InTl on amorphous HfO2 / r2SCAN with HSE06 band edges (remark: a learned potential made the glass; doubtful) / hole injection barrier 3.926 eV
TiN(001) on In2O3(11−20) (corundum structure) / r2SCAN+rVV10 / interface distance d_int 1.87 angstrom
tetragonal Ti5Se4(100)/cubic PbS(110) junction / r2SCAN+rVV10 (remark: this method failed a lab check: work of separation) / ideal work of separation 0.53 J m-2
AlAs0.0625Sb0.9375/GaAs0.3125Sb0.6875 heterojunction, (001) orientation, at the in-plane lattice constant of InAs / HSE06+SOC / barrier height for electrons going from AlAs0.0625Sb0.9375 to GaAs0.3125Sb0.6875 -0.717 eV / barrier height for holes going from AlAs0.0625Sb0.9375 to GaAs0.3125Sb0.6875 -0.395 eV / computed Eg(AlAs0.0625Sb0.9375) 1.465 eV / computed Eg(GaAs0.3125Sb0.6875) 0.353 eV
1L WSi2N4/RuAl(110) interface / r2SCAN+rVV10 / ideal work of separation (unrelaxed) 0.415 J m-2 / vertical distance between the monolayer and the surface 3.331 angstrom / work function Φ of the contact 4.878 eV / E_vac(with sheet) − E_vac(without sheet) -0.776 eV
F as an interstitial at the interface of NiGe(010) on Ge(001), 1.55×10¹⁴ per cm² / DFT-r2SCAN (remark: another sort of site lies lower; a lone dopant may differ; an idealized interface; this method failed its lab check) / energy of segregation from the germanium interior to the interface -0.83 eV / E_seg (relative to bulk NiGe) -2.07 eV / partition energy in NiGe relative to Ge 1.23 eV
cubic La2Hf2O7(110)/cubic YNiBi(110) junction / r2SCAN+rVV10 / ideal work of separation 0.93 J m-2 / smallest cross-interface atomic separation 1.99 angstrom / interface dipole -1.70 eV
a-Sn0.8La0.2O1.9 in contact with 4H-SiC / r2SCAN with hybrid band edges (remark: a learned potential made the glass) / hole barrier height 1.959 eV
F-43m AlP(110) on P-4m2 Ga2AsP(100) [zincblende (110)], fit 3 / r2SCAN+rVV10 (remark: this method missed its lab check) / barrier height for holes going from AlP to Ga2AsP -0.89 eV / barrier height for electrons going from Ga2AsP to AlP -0.40 eV
cubic Y2C3(100)/tetragonal SnO(001) junction / r2SCAN+rVV10 (remark: this method failed a lab check: work of separation) / ideal work of separation 0.74 J m-2
a-InYO3 in contact with GaN / r2SCAN with hybrid band edges (remark: a learned potential made the glass) / hole barrier height 1.525 eV
cubic PbS(110) grown on cubic LaAlO3(110) / r2SCAN+rVV10 with HSE06 band edges / barrier height for holes going from PbS to LaAlO3 2.19 eV